With HSE, we obtain for a Cl–H defect pair (Cl_O–H_i) in monoclinic ZrO2 (charge -1, spin 1/2, on the O site with 3 Zr at a mean 2.09 Å, about C1 symmetry, nucleus: Zr with 6 O at 2.04 to 2.38 Å, 1 H at 2.11 Å and 1 Cl at 2.73 Å, 3.56 Å from the atom with the most spin) (remark: hardly checked against measurements for such a metal; much of the isotropic part may be the PAW potential's error; the isotropic part is numerically unsure by about 3 MHz; the orbital term is left out, and may be large; the isotropic part lacks core polarization) a ⁹¹Zr Fermi contact term A_iso of 4.48 MHz.